Calculated properties

Calculations on La₂YLuO₆ (lanthanum yttrium lutetium oxide) (space group #156) with PBE (remark: doubtful) yield a hole mass (harmonic mean over directions) of 1.211 m_e. With r²SCAN, we obtain for Ba3ZrSn2O9 (space group Pmmm) (on the lattice of Pb3ZrSn2O9) a hole mass (harmonic mean over directions) of 1.853 m_e. Calculations on Li₂BiNbO₆ (lithium bismuth niobium oxide) (space group #146) with PBE (remark: doubtful) yield a hole mass (harmonic mean over directions) of 2.842 m_e. With LDA, we obtain for HfSnGe2O8 (space group Cmm2) (+2.4% biaxial strain in the (010) plane, other dimensions held) a hole mass (harmonic mean over directions) of 1.690 m_e.